Computed values

Compound & System & Method & Remark & Isotropic ²⁷Al hyperfine coupling a [MHz] & Axial ²⁷Al hyperfine coupling b (A∥ = a + 2b) [MHz] \\
\hline
sapphire (alumina) & F substituting for O complexed with a vacancy on the Al sublattice, charge 0, spin 1, about C1 symmetry, nucleus: Al with 6 O at 1.85 to 1.99 Å, 1.86 Å from the atom with the most spin & DD-PBE0 on HSE06 geometries & the isotropic part lacks core polarization & -10.2 & 0.71 \\
wurtzite aluminum nitride & vacancy on the Al sublattice, charge -2, spin 1/2, about Cs symmetry, nucleus: Al with 4 N at 1.80 to 1.93 Å, 3.76 Å from the atom with the most spin, mean of 4 alike & HSE06 & the isotropic part lacks core polarization & -1.28 & 0.33 \\